{"formula": "In4P3Sb", "sg": "Amm2, orthorhombic", "case": "Te_Sb, 1 out of 4", "xc": "DFT-LDA", "remark": "doubtful: it includes the strain energy of another functional's geometry", "substitutional energy [eV]": 0.17}
{"formula": "YInSe3", "sg": "P3m1, trigonal", "case": "Te_Se (next to 1 In), 1 out of 27", "xc": "r2SCAN+D3(BJ)", "substitutional energy [eV]": 0.86}